{"compound": "B in the Σ = 5 (210) symmetric tilt boundary of fcc Rh, tilt axis [001]", "system": "interstitial site, solute coverage 6.19 atoms/nm²", "method": "LAK + Landauer transport", "remark": "the same calculation in r2SCAN missed its lab check on pure metals' clean boundaries; the solute changed the boundary's structure; may not be converged", "segregation-induced change in GB specific resistance [fΩ m²]": 0.078, "area-specific resistance [fΩ m²]": 0.379, "mean probability of electron backscattering at the interface [%]": 47.4, "area-normalized Landauer conductance [×10¹⁵ S/m²]": 1.249}
{"compound": "Ag at the Σ11 (113)[11̄0] symmetric tilt grain boundary in fcc Ir", "system": "substitutional at Ir site, 2.72 solute atoms/nm²", "method": "PBEsol + SOC + Landauer transport", "remark": "the same calculation in r2SCAN missed its lab check on pure metals' clean boundaries; may not be converged", "segregation-induced change in GB specific resistance [fΩ m²]": 0.171, "area-specific resistance [fΩ m²]": 0.500, "mean probability of electron backscattering at the interface [%]": 49.2, "area-normalized Landauer conductance [×10¹⁵ S/m²]": 0.9841}
{"compound": "nitrogen-containing [11̄0] symmetric tilt boundary Σ11(332) in bcc molybdenum", "system": "interstitial site, solute coverage 1.07 atoms/nm²", "method": "PBEsol + Landauer transport", "remark": "the same calculation in r2SCAN missed its lab check on pure metals' clean boundaries; may not be converged", "segregation-induced change in GB specific resistance [fΩ m²]": 0.014, "area-specific resistance [fΩ m²]": 0.900, "mean probability of electron backscattering at the interface [%]": 52.9, "area-normalized Landauer conductance [×10¹⁵ S/m²]": 0.5877}
{"compound": "interstitial F at an asymmetric Σ75 (3 4̄ 0)/(2 1̄1 10) GB in fcc Cu, 52.2°", "system": "rank 33 among 62 sites, lowest MLIP energy first, solute density 1.04 nm⁻²", "method": "PBEsol + Landauer transport", "remark": "the same calculation in r2SCAN missed its lab check on pure metals' clean boundaries; the solute changed the boundary's structure", "segregation-induced change in GB specific resistance [fΩ m²]": 0.085, "area-specific resistance [fΩ m²]": 0.280, "mean probability of electron backscattering at the interface [%]": 24.7, "area-normalized Landauer conductance [×10¹⁵ S/m²]": 0.8805}
{"compound": "Cu_Si substitution at the Σ11 (113)[11̄0] STGB in CaF2-type CoSi₂", "system": "GB solute coverage = 2.13 atoms nm⁻²", "method": "LAK + Landauer transport", "remark": "the same calculation in r2SCAN missed its lab check on pure metals' clean boundaries; may not be converged", "segregation-induced change in GB specific resistance [fΩ m²]": -0.4, "area-specific resistance [fΩ m²]": 1.67, "mean probability of electron backscattering at the interface [%]": 57.0, "area-normalized Landauer conductance [×10¹⁵ S/m²]": 0.3420}
{"compound": "Ta at the (11-22)[1-100] symmetric tilt grain boundary in hcp Ru", "system": "substituting for Ru, 1.06 solute atoms per nm²", "method": "r²SCAN + Landauer transport", "remark": "this method missed its lab check on pure metals' clean boundaries; may not be converged", "segregation-induced change in GB specific resistance [fΩ m²]": 0.061, "area-specific resistance [fΩ m²]": 0.453, "mean probability of electron backscattering at the interface [%]": 43.2, "area-normalized Landauer conductance [×10¹⁵ S/m²]": 0.9544}
{"compound": "RuAl (CsCl structure) Σ3 (111)[11̄0] STGB containing interstitial N", "system": "GB solute coverage = 1.62 atoms nm⁻²", "method": "PBEsol + Landauer transport", "remark": "the same calculation in r2SCAN missed its lab check on pure metals' clean boundaries; the solute hardly binds there; the solute's site lies off the boundary plane; may not be converged", "segregation-induced change in GB specific resistance [fΩ m²]": -0.22, "area-specific resistance [fΩ m²]": 1.28, "mean probability of electron backscattering at the interface [%]": 63.9, "area-normalized Landauer conductance [×10¹⁵ S/m²]": 0.4997}
{"compound": "NiAl (CsCl structure) Σ3 (111)[11̄0] STGB containing interstitial C", "system": "GB solute coverage = 1.76 atoms nm⁻²", "method": "LAK + Landauer transport", "remark": "the same calculation in r2SCAN missed its lab check on pure metals' clean boundaries; may not be converged", "segregation-induced change in GB specific resistance [fΩ m²]": 0.276, "area-specific resistance [fΩ m²]": 0.994, "mean probability of electron backscattering at the interface [%]": 51.7, "area-normalized Landauer conductance [×10¹⁵ S/m²]": 0.5204}